| Crystal | Theory | Remark | Result |
|---|---|---|---|
| gas-phase reaction Hf(CH3O)(MeCp)2(CH3) → Hf(cyclo[C(CH2)CHCHCHCH])(MeCp)(CH3) + CH3OH | r²SCAN-D4//PBE0-D3(BJ) | not checked against measurements | reaction enthalpy at 298 K 236.3 kJ mol⁻¹ |
| the gas-phase reaction SiCl3N(C(CH3)(NCH3))(CH3) → SiCl3N(C(CH3)(N))(CH3) + CH3 | PBE0-D3(BJ) | not checked against measurements | reaction enthalpy at 298 K 355.4 kJ mol⁻¹; Δ_rS(298 K, 1 bar) 169 J/(mol K) |
| the gas-phase reaction AlH3 + H2S → AlH2(SH) + H2 | ωB97M(2)//PBE0-D3(BJ) | not checked against measurements | reaction enthalpy at 298 K -102.9 kJ mol⁻¹ |
| the gas-phase oxidative addition RhCp + CH4 → RhH(CH3)Cp | CCSD(T)//ωB97X-D3(BJ) | the same calculation in ωB97M-V missed its lab check on transition metals' reaction enthalpies | enthalpy of reaction at 298 K -74.7 kJ mol⁻¹ |